GGA-PBE predicts that hexagonal Co<sub>4</sub>InP (space group P-6m2) (lattice parameters set to Co<sub>4</sub>GeP values) has a density of states within about 0.2 eV of the Fermi energy of 1.105 states/eV per atom.
GGA-PBEsol predicts that hexagonal GdZnTl (space group P6<sub>3</sub>/mmc) (+1.6% (0001) biaxial strain) (remark: doubtful) has a density of states within about 0.2 eV of the Fermi energy of 0.604 states/eV per atom, a spin polarisation near the Fermi level of -30.62 % and a strain energy of 4.626 meV per atom.
GGA-PBEsol gives TiMoRu3Ni3 (space group P4mm) a density of states within about 0.2 eV of the Fermi energy of 0.780 states/eV per atom.
DFT-LDA gives orthorhombic AuPb<sub>4</sub> (space group Ccce) (initial space group Ccce) a density of states within about 0.2 eV of the Fermi energy of 0.503 states/eV per atom.
PW91 gives rock-salt InP (space group Fm-3m) a density of states within about 0.2 eV of the Fermi energy of 0.558 states/eV per atom and an average v<sub>F</sub> of 7.051 10⁵ m/s.
GGA-PBE gives Ti2NbVSi4 (space group Pmmm) (+3% biaxial strain in the (001) plane, other dimensions held) a density of states within about 0.2 eV of the Fermi energy of 0.633 states/eV per atom, a strain energy of 22.41 meV per atom and a ⟨σ<sub>∥</sub>⟩ (tension positive) of 7.738 GPa.
GGA-PBEsol predicts that hexagonal close-packed Pd has a density of states within about 0.2 eV of the Fermi energy of 2.307 states/eV per atom, an isotropic shear modulus μ (Hill approximation) of 44.27 GPa, a Young's modulus E in the Hill approximation of 123.8 GPa, a stiffness matrix element C11 of 276.4 GPa, a stiffness matrix element C12 of 192.2 GPa and a stiffness matrix element C13 of 148.1 GPa. In experiments on Pd (Fm-3m), the shear modulus is 50 GPa and the Young's modulus is 123 GPa (polycrystal, conventional grain size).
GGA-PBEsol predicts that Mg2Sn2STe3 (space group Pmmm) (+1.5% biaxial strain in the (001) plane) has a density of states within about 0.2 eV of the Fermi energy of 0.095 states/eV per atom, a strain energy of 3.481 meV per atom and a ⟨σ<sub>∥</sub>⟩ (tension positive) of 1.389 GPa.
GGA-PBEsol predicts that cubic SrNbO<sub>3</sub> (lattice parameters set to BaNbO<sub>3</sub> values) has a density of states within about 0.2 eV of the Fermi energy of 0.249 states/eV per atom, an isotropic shear modulus μ (Hill approximation) of 77.74 GPa, a Young's modulus E in the Hill approximation of 199.7 GPa, a stiffness matrix element C11 of 305.0 GPa, a stiffness matrix element C12 of 79.09 GPa and a stiffness matrix element C44 of 60.31 GPa.
GGA-PBEsol gives trigonal BVCSn (space group P3m1) a density of states within about 0.2 eV of the Fermi energy of 0.572 states/eV per atom and an average v<sub>F</sub> of 2.478 10⁵ m/s.
PW91 predicts that hexagonal Au<sub>2</sub>AlSn (space group P-6m2) (uniaxially strained by -2.25% along [0001]) has a density of states within about 0.2 eV of the Fermi energy of 0.297 states/eV per atom, an average v<sub>F</sub> of 10.46 10⁵ m/s, a strain energy of 4.183 meV per atom and a σ<sub>uniaxial</sub> (tensile > 0) of -2.830 GPa.
LDA (VWN) predicts that hexagonal LaPt<sub>5</sub> (space group P6/mmm) has a density of states within about 0.2 eV of the Fermi energy of 0.714 states/eV per atom.